First-principles data

RbKSn2Bi2 (P3m1) by r²SCAN+rVV10 → Sn 5p PDOS per atom integrated over occupied states 2.6, mean energy of the filled tin 5p states measured from the valence band edge -2.25 eV, Bi 6s PDOS per atom integrated over occupied states 1.7, mean energy of the filled bismuth 6s states measured from the valence band edge -11.01 eV, Bi 6p PDOS per atom integrated over occupied states 3.6, mean energy of the filled bismuth 6p states measured from the valence band edge -2.45 eV
Ga5Rh4Y2 (Fmmm) by DFT (r2SCAN) → Ga 4p PDOS per atom integrated over occupied states 2.1, centroid of the occupied Ga 4p PDOS (E_F = 0) -3.63 eV
Au5Pd6S (Immm) by DFT (r2SCAN) → Pd 4d PDOS per atom integrated over occupied states 9.3, centroid of the occupied Pd 4d PDOS (E_F = 0) -2.53 eV, Au 5d PDOS per atom integrated over occupied states 9.7, centroid of the occupied Au 5d PDOS (E_F = 0) -3.97 eV, S 3p PDOS per atom integrated over occupied states 4.2, centroid of the occupied S 3p PDOS (E_F = 0) -5.98 eV
AlNi6La12 (Im-3) by DFT (r2SCAN) → La 5d PDOS per atom integrated over occupied states 2.3, centroid of the occupied La 5d PDOS (E_F = 0) -1.62 eV, La 4f PDOS per atom integrated over occupied states 0.2, centroid of the occupied La 4f PDOS (E_F = 0) -1.45 eV, Ni 3d PDOS per atom integrated over occupied states 8.8, centroid of the occupied Ni 3d PDOS (E_F = 0) -2.14 eV
NpCs2O2Cl4 (C2/m) by r²SCAN+U → Cs 5p PDOS per atom integrated over occupied states 6.0, mean energy of the filled cesium 5p states measured from the valence band edge -5.91 eV, Np 6d PDOS per atom integrated over occupied states 1.8, mean energy of the filled neptunium 6d states measured from the valence band edge -2.69 eV, Np 5f PDOS per atom integrated over occupied states 3.8, mean energy of the filled neptunium 5f states measured from the valence band edge -1.31 eV
ZrGa3Cl7 (Cm) by r²SCAN+rVV10 → Ga 4s PDOS per atom integrated over occupied states 1.9, mean energy of the filled gallium 4s states measured from the valence band edge -2.72 eV, Ga 4p PDOS per atom integrated over occupied states 0.9, Zr 4d PDOS per atom integrated over occupied states 2.4, Cl 3p PDOS per atom integrated over occupied states 5.4, mean energy of the filled chlorine 3p states measured from the valence band edge -2.80 eV
NaTlUBr6 (P-31c) by r²SCAN+U → Br 4p PDOS per atom integrated over occupied states 5.3, mean energy of the filled bromine 4p states measured from the valence band edge -1.91 eV
C36H34N2 (P-1) by r²SCAN+rVV10 → C 2p PDOS per atom integrated over occupied states 2.8, mean energy of the filled carbon 2p states measured from the valence band edge -5.57 eV, H 1s PDOS per atom integrated over occupied states 0.7, mean energy of the filled hydrogen 1s states measured from the valence band edge -6.31 eV, N 2p PDOS per atom integrated over occupied states 3.0, mean energy of the filled nitrogen 2p states measured from the valence band edge -6.35 eV
CuSbAsTe (R-3m) by r²SCAN+rVV10 → Te 5p PDOS per atom integrated over occupied states 4.5, centroid of the occupied Te 5p PDOS (E_F = 0) -3.19 eV
Ba2SrAg6 (P6/mmm) by DFT (r2SCAN) → Ba 5p PDOS per atom integrated over occupied states 6.0, centroid of the occupied Ba 5p PDOS (E_F = 0) -14.16 eV, Ag 4d PDOS per atom integrated over occupied states 9.9, centroid of the occupied Ag 4d PDOS (E_F = 0) -4.93 eV
NiMnScSi2 (I-4m2) by DFT (r2SCAN) → Sc 3d PDOS per atom integrated over occupied states 1.9, centroid of the occupied Sc 3d PDOS (E_F = 0) -2.36 eV, Mn 3d PDOS per atom integrated over occupied states 5.8, centroid of the occupied Mn 3d PDOS (E_F = 0) -2.90 eV, Ni 3d PDOS per atom integrated over occupied states 8.9, centroid of the occupied Ni 3d PDOS (E_F = 0) -2.48 eV
Ni4ZrGe2 (P42/mnm) by DFT (r2SCAN) → Ge 4p PDOS per atom integrated over occupied states 3.2, centroid of the occupied Ge 4p PDOS (E_F = 0) -4.11 eV
C18H30CdN4O6S2 (P-1) by r²SCAN+rVV10 → C 2p PDOS per atom integrated over occupied states 2.9, mean energy of the filled carbon 2p states measured from the valence band edge -5.04 eV, O 2p PDOS per atom integrated over occupied states 4.9, mean energy of the filled oxygen 2p states measured from the valence band edge -3.31 eV, S 3p PDOS per atom integrated over occupied states 1.5, mean energy of the filled sulfur 3p states measured from the valence band edge -6.99 eV
C11H20Cl3GaN2 (P-1) by r²SCAN+rVV10 → N 2p PDOS per atom integrated over occupied states 3.2, mean energy of the filled nitrogen 2p states measured from the valence band edge -5.85 eV, H 1s PDOS per atom integrated over occupied states 0.7, mean energy of the filled hydrogen 1s states measured from the valence band edge -4.58 eV, Ga 4s PDOS per atom integrated over occupied states 0.8, mean energy of the filled gallium 4s states measured from the valence band edge -8.07 eV
Ca3Al2P4 (Pnnm) by DFT (r2SCAN) → Al 3p PDOS per atom integrated over occupied states 1.9, P 3p PDOS per atom integrated over occupied states 4.5, mean energy of the filled phosphorus 3p states measured from the valence band edge -2.10 eV
4H-NbSe2 (P-6m2) by r²SCAN+rVV10 → Nb 4d PDOS per atom integrated over occupied states 4.1, Se 4p PDOS per atom integrated over occupied states 4.3, centroid of the occupied Se 4p PDOS (E_F = 0) -3.05 eV